When the band of the umbrella of CH3 bonded to O (2 modes per cell) at the reacting site after the step O-Hf(OMe)3* + H2O → O-Hf(OH)(OMe)2* + MeOH (earlier: Hf(OMe)4 monomer binds at O-H and loses OMe as MeOH) on α-cristobalite SiO2(101) with 4.9 single silanols per nm² (1.6 nm² cell) is calculated with r²SCAN+rVV10 (remark: not checked against measurements; the product may have lower forms), the integrated IR absorption intensity per cell, polarised along the surface normal is 0.9 km/mol.